Task: estimate the r²SCAN+rVV10 result for Ga$_2$CdGeAs$_4$ (P222$_1$).
Answer: modulus of elasticity in shear 38 GPa and Young's modulus E 95 GPa